Calculations on the Sn-C pair (Sn(Hf)–C(O)) in baddeleyite-type hafnium oxide (charge +1, spin 1/2, on the O site with 3 Hf at a mean 2.08 Å, about C1 symmetry, nucleus: O with 4 Hf at 2.11 to 2.25 Å, 2.7 Å from the atom with the most spin) with r2SCAN on HSE06 geometries (remark: this charge is never the stable one) yield a quadrupole coupling eQVzz/h of ¹⁷O of -0.76 MHz and a net spin on the atom (in its Voronoi cell) of 0.021 electrons.